Calculated properties

ordered Ba₀.₂Sr₀.₈O in C2/m was studied in rigid-ion Morse (force field), where its minimum optical phonon frequency ω_min at the Γ point (imaginary modes negative) equals 78.79 cm-1. Within SevenNet-l3i5 (machine-learned potential), NiZnAs in P4/nmm is found to have a minimum optical phonon frequency ω_min at the Γ point (imaginary modes negative) of 38.67 cm-1. Within PET-MAD-S 1.6 (machine-learned potential), Cu2GeSTe2 in Imm2 is found to have a minimum optical phonon frequency ω_min at the Γ point (imaginary modes negative) of 45.72 cm-1. Within PBEsol, CoHf₂Ni₆ in C2/m is found to have a minimum optical phonon frequency ω_min at the Γ point (imaginary modes negative) of 92.29 cm-1.